Computed values

TlAlSe2 [I4/mcm, No. 140] by r2SCAN+rVV10, averaged at 300 K → mean hole mass 0.57 mₑ
Bi3O2S2Cl [P4/nmm, No. 129] by r2SCAN+rVV10, averaged at 300 K → mean hole mass 0.20 mₑ
MgPH [Ama2] by r2SCAN, averaged at 300 K → mean hole mass 0.58 mₑ
In2ZrCl6 [P-31m] by r2SCAN+rVV10, averaged at 300 K → mean hole mass 0.69 mₑ
CuGaSi2As4 [P-42c, No. 112] by a calculation of effective masses (r2SCAN on HSE06's structure, without spin-orbit coupling) → mean hole mass 0.32 mₑ, density-of-states mass of the electrons 0.17 mₑ, electron mass in the lightest direction 0.16 mₑ, electron mass in the heaviest direction 0.19 mₑ, electrons' distance to the next band at their edge 0.59 eV, density-of-states mass of the holes 0.38 mₑ
CsNaCdO2 [I-4m2] by r2SCAN, averaged at 300 K → mean hole mass 4.74 mₑ
Zr2I3Cl [Cm, No. 8] by r2SCAN, averaged at 300 K → mean hole mass 1.28 mₑ
InGa2AsP2 [Cm, No. 8] by r2SCAN+rVV10, averaged at 300 K → mean hole mass 0.37 mₑ
Cu9Ga13S24 [P-4, No. 81] by a calculation of effective masses (r2SCAN on HSE06+D3's structure, without spin-orbit coupling) → mean hole mass 2.63 mₑ, density-of-states mass of the electrons 0.43 mₑ, electron mass in the lightest direction 0.32 mₑ, electron mass in the heaviest direction 4.37 mₑ, electrons' distance to the next band at their edge 0.36 eV, density-of-states mass of the holes 2.58 mₑ
Cu2MgSiSe4 [Pmn21] by r2SCAN, averaged at 300 K → mean hole mass 0.91 mₑ
ZnBeTe2 [I-42d, No. 122] by r2SCAN, averaged at 300 K → mean hole mass 0.477 mₑ
LiNbO3-type ZnGeO3 by a calculation of effective masses (r2SCAN on HSE06's structure, without spin-orbit coupling) → mean hole mass 2.95 mₑ, density-of-states mass of the electrons 0.26 mₑ, electron mass in the lightest direction 0.26 mₑ, electron mass in the heaviest direction 0.27 mₑ, electrons' distance to the next band at their edge 3.70 eV, density-of-states mass of the holes 6.05 mₑ
LiBa2CuH6 [Fm-3m, No. 225] by a calculation of effective masses (r2SCAN on HSE06's structure, without spin-orbit coupling) → mean hole mass 0.33 mₑ, density-of-states mass of the electrons 0.52 mₑ, electron mass in the lightest direction 0.50 mₑ, electron mass in the heaviest direction 0.50 mₑ, electrons' distance to the next band at their edge 3.15 eV, density-of-states mass of the holes 0.68 mₑ
GeSb2Te4 [R3m, No. 160] by r2SCAN, averaged at 300 K → mean hole mass 0.17 mₑ
Mg2Ga2O5 [P21] by r2SCAN, averaged at 300 K → mean hole mass 11.02 mₑ
SnTa2O6 [P-31m, No. 162] by r2SCAN+rVV10, averaged at 300 K → mean hole mass 0.65 mₑ
MgTeO4 [P2/c, No. 13] by a calculation of effective masses (r2SCAN on HSE06's structure, without spin-orbit coupling) → mean hole mass 4.45 mₑ, density-of-states mass of the electrons 0.40 mₑ, electron mass in the lightest direction 0.37 mₑ, electron mass in the heaviest direction 0.49 mₑ, electrons' distance to the next band at their edge 2.46 eV, density-of-states mass of the holes 6.03 mₑ
3R-Lu2CCl2 by r2SCAN+rVV10, averaged at 300 K → mean hole mass 2.38 mₑ
BaLa2MgO5 [Immm] by a calculation of effective masses (r2SCAN on HSE06's structure, without spin-orbit coupling) → mean hole mass 3.26 mₑ, density-of-states mass of the electrons 0.96 mₑ, electron mass in the lightest direction 0.58 mₑ, electron mass in the heaviest direction 1.86 mₑ, electrons' distance to the next band at their edge 2.05 eV, density-of-states mass of the holes 5.54 mₑ
ArAs2 [P63/mmc, No. 194] by r2SCAN+D4, averaged at 300 K → mean hole mass 0.42 mₑ
LaCd2SbO6 [R3, No. 146] by a calculation of effective masses (r2SCAN on HSE06's structure, without spin-orbit coupling) → mean hole mass 3.35 mₑ, density-of-states mass of the electrons 0.30 mₑ, electron mass in the lightest direction 0.30 mₑ, electron mass in the heaviest direction 0.31 mₑ, electrons' distance to the next band at their edge 2.74 eV, density-of-states mass of the holes 8.90 mₑ
Ga3Ge4P3 [Imm2, No. 44] by r2SCAN, averaged at 300 K → mean hole mass 0.23 mₑ
β-TeI [C2/m] by r2SCAN+rVV10, averaged at 300 K → mean hole mass 1.29 mₑ
AgTaO3 [R-3c, No. 167] by r2SCAN+rVV10, averaged at 300 K → mean hole mass 2.568 mₑ